{"formula": "monoclinic HfO2", "case": "Cu–La complex (Cu_i–La_Hf), total magnetic moment 0 μB for q = 0 and 1 μB for q = -1, metastable configuration at q = 0", "xc": "HISS + one-dimensional multiphonon theory with HSE06 coupling", "remark": "one charge is never the lowest (negative U); from an extrapolated curve; such values missed their lab check badly, and real capture can be far faster", "direct nonradiative multiphonon electron capture cross section at room temperature, initial charge state 0 [cm²]": 8.3e-15}
{"formula": "pristine InP(110) surface", "case": "etch step *InCl + HCl(g) → *InCl-Cl + H (on 1 P), where Cl is shared with In (HCl splitting its H-Cl bond; once the site has reacted with 1 HCl), cell area 1.47 nm²", "xc": "r2SCAN+rVV10", "remark": "the saddle covers only a later part of the step", "In-Cl separation at the saddle point (bond formed in the reaction) [Å]": 2.75, "chlorine-hydrogen distance in the transition-state geometry, for the bond that breaks [Å]": 3.11, "lower bound on the magnitude of the transition-state imaginary frequency [cm-1]": 31}
{"formula": "conversion of aqueous [Hf(C4H4O6)(H2O)6]²⁺ to [Hf(C4H3O6)(H2O)5]⁺ and H⁺ accompanied by loss of one H2O", "case": "ligand, in any protonation state: L-tartrate", "xc": "ωB97M-V/C-PCM//B3LYP-D4 with no outer waters and a literature proton hydration energy", "remark": "the same calculation in ωB97M-V/SMD missed its lab check", "acid dissociation constant (pKa) at 25 °C": -9.2}
{"formula": "otherwise H-covered Si0.75Ge0.25(001)-2×1", "case": "band of the rock of SiH3 bonded to Si (mixed with the motion of the slab's own bonds; 4 modes per cell) at the reacting site after the step Si2H6(g) → SiH3* + SiH3* (at the two atoms of one dimer (bare Si and bare Si)), 2.4 nm² cell", "xc": "DFT (PBEsol)", "remark": "the product may have lower forms", "harmonic band position averaged over modes with intensities as weights [cm-1]": 490}
{"formula": "Nb4N3", "sg": "I4/mmm", "case": "Zr diffusion by exchange with a vacancy, substituting for Nb, as a complex with a vacant Nb site", "xc": "RPBE on r2SCAN geometries", "remark": "not checked against measurements; activation energies built on it missed their lab check", "migration barrier within the (001) plane [eV]": 3.76, "upper bound on the 3D migration barrier [eV]": 4.14, "highest transition-state energy among the impurity hops, referenced to the ground-state impurity–vacancy complex [eV]": 2.85}
{"formula": "perovskite-type SrTiO3 with 2 Na on the Sr sublattice and 1 vacancy on the O sublattice per 8 formula units", "case": "most favorable arrangement found, cell and ions relaxed, space group P1, pseudo-cubic axes with a ≤ b ≤ c, monodomain fixed-strain response at 0 K", "xc": "DFT (PBEsol)", "remark": "the same calculation in r2SCAN+rVV10 missed its lab check; seems to include a switch that may be irreversible; the cell is polar, so this may be a frozen ferroelectric's response; its symmetry isn't settled; omits the quantum motion that keeps real SrTiO3 non-polar", "dielectric constant along a between fields of ±1 MV/cm": 196, "induced dipole moment per unit volume along a at 1 MV/cm (stiffer bias polarity) [μC cm⁻²]": 13.46, "a-axis stored energy density U at 1 MV/cm for the stiffer polarity [J/cm³]": 4.97, "induced polarization P_ind (1 MV/cm, E ∥ a, softer sense) [μC cm⁻²]": 21.06, "energy storage density (ESD) at 1 MV/cm in the softer of the ±a directions [J/cm³]": 6.20}
{"formula": "α-Al2O3", "sg": "R-3c", "case": "Nb on Al's site, charge 0, spin 1, about C3 symmetry, nucleus: Nb with 6 O at 2.04 to 2.13 Å, part of the defect and with the most spin", "xc": "r2SCAN on HSE06 geometries", "remark": "not checked against measurements", "⁹³Nb quadrupolar coupling constant (C_Q) [MHz]": -119}
{"formula": "reaction Co(EtCp)2* → Co(cyclo[C(CHCH3)CHCHCHCH])(EtCp)* + H* on Si-terminated CoSi2(111) precovered with 4.7 I per nm²", "case": "A = 1.49 nm²", "xc": "harmonic transition-state theory on optB88-vdW//rev-vdW-DF2", "remark": "the same calculation in rev-vdW-DF2 missed its lab check on clean surfaces' barriers; includes a transfer of charge that depends on the cell, and is probably overstated; may be too fast, as any rise to the separated fragments isn't counted", "log10 of the forward rate constant in s⁻¹ at 200 °C": 1.9, "log10 of the forward rate constant in s⁻¹ at 300 °C": 3.8, "log10 of the forward rate constant in s⁻¹ at 400 °C": 5.2}
{"formula": "lithium- and yttrium-codoped wurtzite ZnO, with 8.33% and 8.33% of cation sites occupied, respectively", "case": "single-domain, fully relaxed Zn40Li4Y4O48 supercell, one special quasi-random structure", "xc": "r2SCAN+rVV10", "remark": "this method missed its lab check", "piezoelectric coefficient d33 [pm/V]": 25.2, "piezoelectric coefficient d31 [pm/V]": -11.6, "piezoelectric coefficient d15 [pm/V]": -16.6, "thin-film piezoelectric coefficient d33,f along c, substrate-clamped [pm/V]": 10.54}
{"formula": "bond scission of adsorbed CHCO that gives CHC* and O* on rhodium (100)", "xc": "harmonic transition-state theory on r2SCAN+rVV10//rev-vdW-DF2", "remark": "the same calculation in rev-vdW-DF2 missed its lab check on barriers", "log10 of the forward rate constant in s⁻¹ at 200 °C": -5.9, "log10 of the forward rate constant in s⁻¹ at 300 °C": -2.7, "log10 of the forward rate constant in s⁻¹ at 400 °C": -0.4, "log10 of the reverse rate constant in s⁻¹ at 300 °C, per site at unit coverages": -5.7}
{"formula": "monoclinic ZrO2", "case": "As incorporated on the O sublattice, O site type: 3 × Zr at mean 2.09 Å, spin polarization 1 μB at q = +6 and 0 μB at q = +5, metastable minimum used for q = +5", "xc": "DD-r2SCAN", "remark": "it has rearranged away from the named sites; one charge is never the lowest (negative U); an unsure charge correction", "ε(5+/6+) − E_v [eV]": 1.46, "E_c − ε(5+/6+) [eV]": 4.55}
{"formula": "gas-phase dissociative electron attachment e⁻ + NbF4(OtBu) → NbF4 + OtBu⁻", "xc": "ωB97M-V//ωB97X-D3(BJ)", "remark": "not checked against measurements", "thermodynamic threshold (T = 0 K) [eV]": 2.25}
{"formula": "Ru2Al3", "sg": "I4/mmm", "case": "Re diffusion by exchange with a vacancy, Ru sublattice, paired with V_Ru, rich limits at the elemental references or the onset of spontaneous vacancy formation, other compounds not considered", "xc": "optB86b-vdW on r2SCAN geometries", "remark": "the same calculation in r2SCAN missed its lab check; diffusion in real samples may be far faster", "E_a for diffusion, equilibrium c_v, Ru-rich [eV]": 5.02, "E_a for diffusion, equilibrium c_v, Al-rich [eV]": 3.35}
{"formula": "a Ga dangling bond (backed by three N) near the interface of SiO2 on the polar faces of GaN", "case": "0.7 Å into the GaN from interface 1, the Ga face, (0001), of GaN against SiO2, total charge 0, reaction: among the atoms of Ga-H + H2O, a step that breaks Ga-H and O-H and forms Ga-O, Ga-H and H-H", "xc": "HISS", "remark": "one path at one site in one model; not checked against measurements", "reaction energy, ΔE [eV]": 1.09}
{"formula": "gas-phase dissociative electron attachment e⁻ + CoCp(vtms) → Co(vtms) + Cp⁻", "case": "vtms: vinyltrimethylsilane", "xc": "PBE0-D3(BJ)//ωB97X-D3(BJ)", "remark": "not checked against measurements; a ground state's spin is unsure", "thermodynamic threshold (T = 0 K) [eV]": 2.27}
{"formula": "NH3 adsorbed on the (211) face of iridium with an existing adlayer of 1.6 acac/nm²", "case": "1.82 nm² cell, acac: acetylacetonate", "xc": "RPBE//rev-vdW-DF2", "remark": "the same calculation in rev-vdW-DF2 missed its lab check on clean surfaces; the layer rearranges into a lower form than its reference; the search may have missed a lower arrangement of the layer; the clean surface's cell may differ in width", "E_ads − E_ads(clean surface), positive if weaker [eV]": 0.09}